Computed values

Q: What does r²SCAN give for stumpflite (PtSb)?
A: The bulk elastic modulus is 137 GPa.

Q: What does r2SCAN+rVV10 give for Sc3TlO [Pm-3m]?
A: The bulk elastic modulus is 111 GPa.

Q: What does r²SCAN give for ErNiSi [Pnma]?
A: The bulk elastic modulus is 124 GPa.

Q: What does r²SCAN give for Pt5BaSi12 [C2/m, no. 12]?
A: The bulk elastic modulus is 144 GPa.

Task: estimate the GGA-PBEsol result for ZnCo2Si [P4/mmm, no. 123].
Answer: bulk elastic modulus 207 GPa

Task: estimate the r2SCAN+rVV10 result for Zr4SiC2 [Cmcm, no. 63].
Answer: bulk elastic modulus 171 GPa

Task: estimate the r²SCAN result for Ta2TeS3 [P3m1].
Answer: bulk elastic modulus 36 GPa

Q: What does r²SCAN give for Ga4ZnMn5 [P4/mmm, no. 123]?
A: The bulk elastic modulus is 92 GPa.

Q: What does r²SCAN give for AlCuNi [P3m1, no. 156]?
A: The bulk elastic modulus is 170 GPa.

Q: What does r²SCAN give for AlGdSi [I4_1md, no. 109]?
A: The bulk elastic modulus is 90 GPa.

Q: What does r²SCAN give for Cu4P3Se4 [P-1, no. 2]?
A: The bulk elastic modulus is 41 GPa.

Q: What does r²SCAN give for SrTi2As2O [P4/mmm]?
A: The bulk elastic modulus is 77 GPa.

Task: estimate the r²SCAN result for CuCa2Ge [Amm2, no. 38].
Answer: bulk elastic modulus 45 GPa

Q: What does r²SCAN give for Mn2WB4 [Immm, no. 71]?
A: The bulk elastic modulus is 274 GPa.

Task: estimate the r²SCAN result for Pt2Ni3 [P-1, no. 2].
Answer: bulk elastic modulus 220 GPa

Task: estimate the r²SCAN result for CaSi2B2O8 [Pnma].
Answer: bulk elastic modulus 111 GPa
As measured, CaSi2B2O8 (Pnma) has a bulk modulus of 113.6 GPa (danburite, single crystal, isothermal, K' fixed at 4, single-crystal X-ray diffraction).